Simulation summary

At the rev-vdW-DF2 level, CuAg3Mo2Te8 [F222] shows a mixing enthalpy with respect to P$\bar{4}$2m Cu$_2$MoTe$_4$ and P$\bar{4}$2m Ag$_2$MoTe$_4$ of 0.040 meV/atom.
At the r2SCANh level, Cu3AgMo2Te8 [F222] (remark: doubtful: it includes the strain energy of another functional's geometry) shows a mixing enthalpy with respect to P$\bar{4}$2m Cu$_2$MoTe$_4$ and P$\bar{4}$2m Ag$_2$MoTe$_4$ of 0.501 meV/atom.